{"compound": "Ba2ZnGa3Sn4", "space_group": "P-4m2, No. 115", "method": "r²SCAN", "mean Bader charge (Ba) [e]": 1.29, "mean Bader charge (Zn) [e]": -0.11, "mean Bader charge (Ga) [e]": -0.23, "mean Bader charge (Sn) [e]": -0.44}
{"compound": "Nb2Te3O11", "space_group": "P2_12_12, No. 18", "method": "r²SCAN", "mean Bader charge (Nb) [e]": 2.90, "mean Bader charge (Te) [e]": 2.47, "mean Bader charge (O) [e]": -1.20}
{"compound": "C7H11NO5", "space_group": "P-1, No. 2", "method": "r²SCAN+rVV10", "mean Bader charge (C) [e]": 0.53, "mean Bader charge (H) [e]": 0.36, "mean Bader charge (O) [e]": -1.27, "mean Bader charge (N) [e]": -1.34}
{"compound": "LaRh", "space_group": "Pnma, No. 62", "method": "r²SCAN", "mean Bader charge (La) [e]": 1.28, "mean Bader charge (Rh) [e]": -1.28}